Within HSE06, fluorine incorporated in place of oxygen in a low-density amorphous InGaZnO4 network (mass density 5.53 g/cm³) (at an O site originally bonded to In at 2.13 Å, In at 2.16 Å, In at 2.22 Å, In at 2.34 Å, Fermi level at the conduction band minimum, against ½F2 and ½O2) (remark: a learned potential made the glass; not checked against measurements; one site in one model; the ion has left its site, so it's more like an interstitial near a neutral vacancy; includes a lasting rearrangement of the glass) is found to have a formation energy (charge -1) of -0.51 eV.